Compound & Case & Theory & Remark & Highest occupied level of the slab relative to the vacuum level before reaction [eV] & Position of the slab's lowest empty level prior to reaction, with the vacuum level set to zero [eV] \\
\hline
a-SiO$_2$ with 4.1 F atoms/nm² & etch step (*O)SiF3 + ClF3(g) → *OClF2 + SiF4(g) (ClF3 breaking the last Si-O back bond; once the site has reacted with 1 HF), scission of the 1.61 Å bond at the Si with starting bonds Si-F 1.56, 1.57, 1.57 Å and Si-O 1.61 Å, in-plane cell area 1.45 nm² & r2SCAN+rVV10 & one edge is a state of the slab's back; one patch of a glass that a learned potential made; one site of one small amorphous model; the surface is metastable, as it has a lower form & -8.87 & -2.41 \\